First-principles data

Sr4CaO5 (I4/m) by PBEsol (remark: doubtful) -> electron effective mass 0.52 electron masses